[r²SCAN+rVV10 with HSE06 band edges] monoclinic LaSe2 (lanthanum selenide) (P21/c), O_{Se}, 4e site, x = 0.13, y = 0.74, z = 0.13, in the growth limit that most favours the defect: formation energy with the Fermi level at midgap = 1.68 eV
[r²SCAN] trigonal SrMg2N2 (strontium magnesium nitride) (P-3m1), (0001) surface plane, outermost layer Mg, subsurface N, from the bulk band edges: ionization potential = 3.3 eV
[r²SCAN] monoclinic HfO2, Ta_{Hf}: (1+/0) level relative to the valence band maximum = 3.86 eV, (0/1-) level relative to the valence band maximum = 4.34 eV
[r²SCAN+rVV10 with HSE06 band edges] laurionite-type Ba(OH)I, K_{Ba} (remark: further charges may be stable): 300 K emission peak width (FWHM) for capture of a CBM electron by the 0 charge state = 0.73 eV
[r²SCAN] (100) tetragonal CuPdOSe surface (P4/nmm), outermost layer CuPdOSe, subsurface CuPdOSe: direction-averaged surface stress (tensile positive) = 0.6 N/m
[HSE] 4H-SiC (P63mc), Ga_{Si}–V_{Si} pair (remark: Ga_Si–v_Si(0) can rearrange into a lower defect; Ga_Si–v_Si can rearrange into a lower defect; shallow levels aren't counted): highest charge state in which the defect is stable = 0 e
[r²SCAN with HSE06 band edges] AgHg2AlS4 (I-42m), Ni on Al's site (remark: further charges may be stable): zero-phonon line (ZPL) for hole capture at q = -1 = 1.01 eV, structural relaxation energy after a defect of charge -1 captures a hole = 0.25 eV, mean energy of the phonons coupled to hole capture by a centre of charge -1 = 25 meV, lower bound on the electron–phonon coupling strength (Huang–Rhys S) for hole capture at defect charge -1 = 10.0, classical barrier height E_b for nonradiative h⁺ capture at q = -1 = 0.59 eV, luminescence peak if a centre of charge -1 captures a hole radiatively = 0.76 eV
[r²SCAN+rVV10] Ag2CdSiTe2Se2 (C2), (100) surface, ending in half a plane of Ag over Te: direction-averaged surface stress (tensile positive) = 0.2 N/m